Calculated properties

ZrTiS4 (C2/m) by r²SCAN+D3(BJ) -> calculated widest gap near the Fermi level 0.553 eV, calculated gap between filled and empty levels 0.553 eV
GeO6Ti2(001) (P4_2/mnm), 13.2 Å slab by LDA+U (remark: doubtful: it includes the strain energy of another functional's geometry) -> surface energy 2.4 J/m²
barium metaniobate (BaNb2O6) (Pbam), Ir_{Nb}, 1 out of 8 by DFT (r2SCAN) -> substitution energy 8.5 eV
CHfNZr(11-20) (P3m1), 8.0 Å slab by optB88-vdW (remark: doubtful: it includes the strain energy of another functional's geometry) -> surface energy 3.0 J/m²
K2NiO2, (110) film, about 11 Å thick by N12-SX -> electron affinity 1.4 eV
Mg-Nb-Ir compound MgNb2Ir2 (P4/mbm) by HSEsol -> calculated band gap 0.0 eV
ordered ZnSe0.5Te0.5(110) (I-42d), 6.2 Å slab by SOGGA (remark: doubtful: it includes the strain energy of another functional's geometry) -> surface energy 0.4 J/m²
CaAl2Te4, (100) film, about 12 Å thick (on the ordered crystal's own axes), with S for the outermost Te by hybrid DFT (HSE06) -> ionization potential 6.1 eV
LaPdIn4 (Cmcm), (110) surface, 8.8 Å film by hybrid DFT (HSE06) (remark: doubtful: it includes the strain energy of another functional's geometry) -> surface energy 1.0 J/m²
MgCdZn4O6 (Pm), neutral O vacancy (site 6 of 6), 24-atom cell by hybrid DFT (HSE06) -> mean outward shift of the defect site's first shell of neighbours -0.108 Å, largest shift of a host atom 0.458 Å
CuAl2-type NiTa2, Ag_{Ni}, 1 out of 8 by DFT (r2SCAN) -> density of states within about 0.4 eV of the Fermi level 0.836 states/eV per atom
BiFeO6SrTi (R3), N_{O} (next to 1 Fe and 1 Ti), 1 out of 24 by PBEsol+DMFT (remark: not the ground state) -> largest lasting moment of a d shell in the paramagnet 4.671 μB, largest instantaneous moment of a d shell 4.702 μB
hafnium chromium arsenide HfCrAs (P-62m) by hybrid DFT (HSE06) -> density of states within about 0.4 eV of the Fermi level 0.410 states/eV per atom
Hf2N2O3Ti (Amm2), neutral v_{Hf} (site 2 of 3), supercell of 48 atoms by HLE16 (remark: doubtful) -> calculated widest gap near the Fermi level 0.986 eV
cesium potassium telluride CsKTe3 (Cmc2_1) by DFT (LDA) (remark: doubtful: it includes the strain energy of another functional's geometry) -> energy of formation -0.7 eV per atom
titanium monoaluminide (TiAl) (R-3m), (10-11) surface plane, 10.0 Å slab by DFT (LDA) (remark: doubtful: it includes the strain energy of another functional's geometry) -> surface energy 1.6 J/m²
La2LuScO6 (P3m1), (11-20) surface, 3.7 Å film by SOGGA -> calculated band gap 2.6 eV
Ti-Ir-Pd compound Ti6IrPd (Pm-3) by r²SCAN+rVV10 -> density of states within about 0.4 eV of the Fermi level 1.259 states/eV per atom
GeLi2RaSe4(100) (I-42m), 3.5 Å slab by PET-MAD-S 1.6 (machine-learned potential) -> surface energy 0.4 J/m²
Ag-Zn-Ga compound AgZnGa (I4mm), (100) surface plane, 12.1 Å slab by DFT (r2SCAN) -> surface energy 0.8 J/m²
Au-Cu-Sn compound AuCuSn2 (P-1), Ga_{Sn} (site 3 of 3), 1 out of 12 by PET-OMat-S (machine-learned potential) (remark: doubtful) -> substitution energy 0.1 eV
AlAs3Cd3Ga2Se3 (Cm) by DFT (r2SCAN) -> bulk modulus 61 GPa
AgCd2GaS4 (Pmn21), Ti substituting for Ga, 1 in 4 by PBEsol+DMFT -> largest lasting moment of a d shell in the paramagnet 0.977 μB, largest instantaneous moment of a d shell 1.498 μB
Mg3Se2Te(010) (Cc), 13.0 Å slab by DFT (LDA) -> electron affinity 3.6 eV